[r2SCAN + spin-orbit coupling] C16H18Cl2N2Pd (space group P-1): energy separation of the spin-split valence bands = 0.00 meV, valence-band spin-splitting coefficient α = 0.00 eV Å, spin splitting of the conduction band = 0.00 meV, SOC-induced spin-splitting parameter α (conduction band) = 0.00 eV Å
[r2SCAN] SnNiCa (space group Pnma): real permittivity ε′ at 633 nm = 0.66, imaginary part of the dielectric function at 633 nm = 9.8
[r2SCAN] CuAgAu2 (space group P4/mmm): 3d orbital population per Cu atom (occupied states) = 9.8, occupied Cu 3d band center relative to the Fermi level = -2.34 eV, 4d orbital population per Ag atom (occupied states) = 9.9, occupied Ag 4d band center relative to the Fermi level = -4.87 eV, 5d orbital population per Au atom (occupied states) = 9.8, occupied Au 5d band center relative to the Fermi level = -4.64 eV
[r2SCAN] Pd9CaBa2 (space group R-3m): PDOS(EF) of barium 5d orbitals per eV per atom of Ba = 0.14, PDOS(EF) of calcium 3d orbitals per eV per atom of Ca = 0.11, PDOS(EF) of palladium 4d orbitals per eV per atom of Pd = 0.97
[r2SCAN+U+rVV10] VYKBr6 (space group P-31c): heat of formation = -1.78 eV per atom
[r2SCAN] MgRhGa4 (space group Pmma): 4d orbital population per Rh atom (occupied states) = 8.4, occupied Rh 4d band center relative to the Fermi level = -3.33 eV, 4s orbital population per Ga atom (occupied states) = 1.1, occupied Ga 4s band center relative to the Fermi level = -6.66 eV, 4p orbital population per Ga atom (occupied states) = 2.2, occupied Ga 4p band center relative to the Fermi level = -3.86 eV
[r2SCAN] Cu3PdSr2Sb4 (space group P-4m2): minimum Cu–Sb interatomic distance = 2.57 angstrom, minimum Pd–Sb interatomic distance = 2.69 angstrom, minimum Sr–Pd interatomic distance = 3.43 angstrom
[r2SCAN] Mn5Si3-type Ti5Si3: free-carrier plasma energy without interband screening = 2.56 eV, minimum unscreened ħω_p over polarizations = 2.23 eV, ħω of the lowest plasmon = 18.33 eV, plasmonic figure of merit −ε′/ε″ at 633 nm = 0.02, opaque-surface solar absorptance α_sol = 45 %, visible light transmittance of a 10 nm film = 23 %